DFT results

* β-silicon nitride in P63/m, No. 176, Ti on the Si site adjacent to a N vacancy (TiSi–VN), charge -3, spin 1, on the N site with 3 Si at a mean 1.74 Å, about Cs symmetry, nucleus: Si with 4 N at 1.71 to 1.75 Å, 5.14 Å from the atom with the most spin, mean of 2 alike: r2SCAN on HSE06 geometries (remark: the ground state is unsure) net spin on the atom (in its Voronoi cell) 0.004 electrons
* sinoite (disilicon dinitride oxide), N vacancy (VN), charge +2, spin 1/2, about C1 symmetry, nucleus: Si with 1 O at 1.59 Å and 2 N at 1.69 to 1.70 Å, with the most spin: r2SCAN on HSE06 geometries (remark: this charge is never the stable one) net spin on the atom (in its Voronoi cell) 0.352 electrons
* alpha-quartz silica, F in an interstitial position adjacent to F in an interstitial position (F(i)–F(i)), charge -1, spin 1/2, about C1 symmetry, nucleus: Si with 2 F at 1.66 to 1.70 Å and 4 O at 1.68 to 1.85 Å, 1.85 Å from the atom with the most spin: PBEsol on HSE06 geometries (remark: this charge is never the stable one; HSE06, which gave the structure, may spread the hole too far) net spin on the atom (in its Voronoi cell) -0.008 electrons
* diamond cubic silicon, Ge at a substitutional site adjacent to Zn at a substitutional site (GeSi–ZnSi), charge -1, spin 1/2, about Cs symmetry, nucleus: Si with 4 Si at 2.36 Å, 5.91 Å from the atom with the most spin, mean of 2 alike: HSE06 hybrid DFT (remark: sensitive to the k-mesh) net spin on the atom (in its Voronoi cell) 0.014 electrons, net s spin on the atom (in its PAW sphere) 0.001 electrons, net p spin on the atom (in its PAW sphere) 0.005 electrons, net d spin on the atom (in its PAW sphere) 0.001 electrons
* zinc-blende GaAs in F-43m, O on As's site next to a vacancy of Ga, charge 0, spin 1, about Cs symmetry, nucleus: Ga with 4 As at 2.44 to 2.47 Å, 2.44 Å from the atom with the most spin, mean of 2 alike: DD-PBE0 on HSE06 geometries net spin on the atom (in its Voronoi cell) 0.012 electrons
* rutile tin dioxide, Sn vacancy (VSn), charge -1, spin 1/2, about C1 symmetry, nucleus: Sn with 6 O at 2.01 to 2.39 Å, 2.39 Å from the atom with the most spin: DD-PBE0 on HSE06 geometries (remark: the state is in doubt) net spin on the atom (in its Voronoi cell) -0.002 electrons
* carbon in Fd-3m, No. 227, nitrogen-vacancy (NV) center (NC–VC), charge -1, spin 1, about C3v symmetry, nucleus: C with 4 C at 1.53 to 1.55 Å, 2.44 Å from the atom with the most spin, mean of 3 alike: r2SCAN on HSE06 geometries net spin on the atom (in its Voronoi cell) 0.028 electrons
* 4H-silicon carbide in P63mc, No. 186, B on the C site adjacent to a C self-interstitial (B(C)–C(i)), 4H polytype, charge 0, spin 1/2, on the quasi-cubic site of C, about Cs symmetry, nucleus: Si with 3 C at 1.86 to 1.87 Å and 1 B at 1.87 Å, 2.88 Å from the atom with the most spin: r2SCAN on HSE06 geometries (remark: this charge is never the stable one) net spin on the atom (in its Voronoi cell) 0.063 electrons
* hafnon (hafnium silicate), Si antisite on the Hf site (SiHf), charge -1, spin 1/2, about C1 symmetry, nucleus: Hf with 8 O at 2.07 to 2.27 Å, 6.85 Å from the atom with the most spin: DD-PBE0 on HSE06 geometries net spin on the atom (in its Voronoi cell) 0.001 electrons
* anatase TiO2 in I41/amd, Fe on Ti's site, charge -2, spin 2, about D2d symmetry, nucleus: Ti with 6 O at 1.83 to 2.00 Å, 3.75 Å from the atom with the most spin, mean of 4 alike: HSE06 hybrid DFT net spin on the atom (in its Voronoi cell) 0.007 electrons, net s spin on the atom (in its PAW sphere) 0.001 electrons, net d spin on the atom (in its PAW sphere) 0.008 electrons
* zincblende Si0.5Ge0.5 in F-43m, No. 216, Si self-interstitial (Si(i)), an ordered alloy, charge +1, spin 1/2, about C1 symmetry, nucleus: Si with 4 Si at 2.34 to 2.41 Å and 1 Ge at 2.74 Å, part of the defect, 2.41 Å from the atom with the most spin: HSE06 hybrid DFT (remark: this charge is never the stable one; sensitive to the k-mesh) net spin on the atom (in its Voronoi cell) 0.010 electrons, net s spin on the atom (in its PAW sphere) -0.001 electrons, net p spin on the atom (in its PAW sphere) -0.005 electrons, net d spin on the atom (in its PAW sphere) 0.004 electrons
* 3C-gallium phosphide, O on the P site (OP), charge 0, spin 1/2, about C3v symmetry, nucleus: Ga with 1 O at 2.00 Å and 3 P at 2.36 to 2.40 Å, 3.74 Å from the atom with the most spin, mean of 3 alike: r2SCAN on HSE06 geometries net spin on the atom (in its Voronoi cell) 0.028 electrons
* monoclinic hafnia in P21/c, No. 14, H in an interstitial position (H(i)), charge 0, spin 1/2, about C1 symmetry, nucleus: Hf with 7 O at 2.04 to 2.25 Å, 4.29 Å from the atom with the most spin: HSE06 hybrid DFT (remark: this charge is never the stable one) net spin on the atom (in its Voronoi cell) 0.006 electrons, net p spin on the atom (in its PAW sphere) 0.001 electrons, net d spin on the atom (in its PAW sphere) 0.006 electrons
* monoclinic zirconium dioxide in P21/c, No. 14, Zr self-interstitial (Zr(i)), charge +1, spin 1/2, about C1 symmetry, nucleus: Zr with 7 O at 2.06 to 2.33 Å and 1 Zr at 2.57 Å, 2.57 Å from the atom with the most spin: DD-PBE0 on HSE06 geometries net spin on the atom (in its Voronoi cell) 0.055 electrons
* C-type yttria, O self-interstitial (O(i)), charge +1, spin 1/2, about C1 symmetry, nucleus: Y with 6 O at 2.16 to 2.32 Å, 2.29 Å from the atom with the most spin: r2SCAN on HSE06 geometries net spin on the atom (in its Voronoi cell) -0.006 electrons
* hexagonal lanthana, N on the O site adjacent to a La vacancy (NO–VLa), charge +1, spin 1/2, on the O site with 4 La at a mean 2.39 Å, about C1 symmetry, nucleus: La with 7 O at 2.35 to 2.68 Å and 1 N at 3.24 Å, 3.24 Å from the atom with the most spin: r2SCAN on HSE06 geometries net spin on the atom (in its Voronoi cell) 0.005 electrons
* alpha-aluminum oxide, Ge on the Al site adjacent to an O vacancy (GeAl–VO), charge -2, spin 1/2, about C1 symmetry, nucleus: Ge with 2 O at 2.13 to 2.41 Å and 2 Al at 2.34 to 2.36 Å, part of the defect and with the most spin: PBEsol on HSE06 geometries net spin on the atom (in its Voronoi cell) 0.474 electrons